Simulation summary

Within scalar-relativistic r2SCAN, an isolated pair of neutral Mg and La atoms (lowest electronic state found, head-on collision, by centre-of-mass energy) (remark: not checked against measurements) is found to have a minimum interatomic separation R$_{min}$ in a collision at 300 eV of 0.778 Å, a minimum interatomic separation R$_{min}$ in a collision at 1000 eV of 0.538 Å and a minimum interatomic separation R$_{min}$ in a collision at 3000 eV of 0.3623 Å.

Within r²SCAN, interstitial Ga in a-SiN:H with 20 at.% H (net charge 0, mean of per-cell minimum-energy sites) (remark: not checked against measurements; the glass is a bond-switching model; the guest binds to a flaw of the glass in some cells) is found to have a solution energy relative to bulk Ga of 1.52 eV and an E$_{sol}$ (ref. free Ga atom) of -1.31 eV.

one manganese atom on an unsupported, defect-free monolayer of 1T-HfS$_{2}$ (landing site, 48 atoms in the sheet supercell) was studied in r2SCAN+rVV10, where its highest occupied molecular orbital (HOMO) energy with respect to the vacuum on the atom's side of the sheet equals -5.09 eV and its lowest unoccupied molecular orbital (LUMO) energy with respect to the vacuum on the atom's side of the sheet equals -4.83 eV.

Within r2SCAN on r2SCAN+rVV10 geometries, a Cl atom (bonded to Mo, and to Ni of the surface) of intact adsorbed MoOCl4 on bare NiSi(010), in the setting Pnma, whose b is the shortest axis (coverage 0.89 per nm²) (remark: the thin slab distorts; the surface is metastable, as it has a lower form; at best metastable, as a reacted form is lower) is found to have a Bader charge on Cl in the ground state of -0.51 e, a Q$_{Bader}$ of Cl (final state, incl. core-hole charge) of -0.01 e and an adsorbate Bader electron gain in the core-hole state (overstates charge transfer) of 0.73.

the gas-phase ion-pair formation e⁻ + Fe(CO)3(NCMe) → Fe(CO)2(NCMe)⁻ + CO⁺ + e⁻ (NCMe: acetonitrile) was studied in PBE0-D3(BJ)//ωB97X-D3(BJ) (remark: not checked against measurements), where its thermodynamic threshold (T = 0 K) equals 14.58 eV.

Within ωB97M-V//ωB97X-D3(BJ), the gas-phase reaction Ru(EtCp)(dmpd) + SiH(NH2)3 → RuH(dmpd) + Si(NH2)3(cyclo[C(CH2CH3)CHCHCHCH]) (second reactant: a molecular model of a hydride on nitride; surface modeled: silicon nitride; dmpd: 2,4-dimethylpentadienyl) (remark: another of the model's groups binds in the highest saddle, which may lie too low) is found to have an Eckart tunnelling factor κ at 100 °C for the highest TS of 1, an Eckart tunnelling factor κ at 200 °C for the highest TS of 1, an Eckart tunnelling factor κ at 300 °C for the highest TS of 1 and an Eckart tunnelling factor κ at 400 °C for the highest TS of 1.

Ge$_{\mathrm{Al}}$ in zinc-blende AlP in F$\bar{4}$3m (chemical potentials referenced to the elemental phases) was studied in r2SCAN with HSE06 band edges (remark: not checked against measurements), where its defect formation energy at mid-gap equals 1.36 eV and its q minimizing the formation energy E$_{f}$(q) at E$_{F}$ = E$_{g}$/2 above the VBM equals 1 e.

The reaction O-H* + Hf(NMe2)4 → O-Hf(NMe2)3* + HNMe2 (Hf(NMe2)4 = tetrakis(dimethylamido)hafnium) at a full inhibitor layer of 3-hexyne (bound by hexyne + H* → C6H11*; 2.5 per nm²) on amorphous HfO$_{2}$ with 6.7 OH/nm² (slab cell with a surface area of 1.19 nm²) was studied in HSE06-D3(BJ)//r2SCAN+rVV10 (remark: not checked against measurements; a surface atom is drawn up, over an unknown barrier; an unconfirmed saddle; one patch of a glass that a learned potential made; the top may be a constrained point on the way into the layer), where its TS energy relative to separated reactants equals 1.00 eV, its E$_{TS}$ − E$_{IS}$, with the adsorbed state as initial state (IS) equals 1.79 eV and its ΔE$_{TS}$ = E$_{TS}$(with inhibitor) − E$_{TS}$(without inhibitor), best site on each surface equals 3.05 eV.

Within HSE06-D3(BJ)//r2SCAN+rVV10, the reaction H2O(g) → OH* + H* (dissociative adsorption) at two bonded surface atoms (bare Ge and bare Ge) on otherwise H-saturated Ge(110) (lateral cell area of 1.36 nm²) (remark: not checked against measurements) is found to have an E$_{ads}$ before reaction (negative = bound) of -0.66 eV and a reaction energy relative to the separated reactants of -1.34 eV.

the gas-phase reaction InH → In + H was studied in ωB97M(2)//PBE0-D3(BJ) (remark: not checked against measurements; spin-orbit coupling is treated only roughly), where its bond dissociation enthalpy, ΔH_298 equals 239.4 kJ/mol.

Within r²SCAN, interstitial Cu in NiSi2 in Fm-3m (remark: not checked against measurements; the real crystal may never be dilute in its defects) is found to have an E$_{f}$ − E$_{f}$,min for Cu sites, Ni-rich limit bounded by zero native defect formation energy of 3.12 eV, an E$_{f}$ − E$_{f}$,min for Cu sites, Si-rich limit bounded by zero native defect formation energy of 2.92 eV and a relative formation energy of Cu (most stable site = 0) at chemical potentials midway between the two limits of 2.74 eV.

The reaction Zn* + 2 F* + 2 CO(g) → Zn vacancy + ZnF2(CO)2(g) at a top Zn atom (originally bonded to 5 F) on (110) ZnF$_{2}$ (A = 1.65 nm² per surface cell) was studied in RPBE//r2SCAN+rVV10 (remark: not checked against measurements), where its overall reaction energy, normalized per atom removed equals 1.70 eV.